With PET-MAD-S 1.6 (machine-learned potential), we obtain for Rb2Cd2SbBi (P4mm) (on the lattice of Rb2Cd2AsBi) a bulk modulus of 29 GPa.
With SevenNet-0 (machine-learned potential), we obtain for Zr8Co2N (C2/m) (+2.4% uniaxial strain along [010]) an average volume per atom of 19.1 Å³ per atom.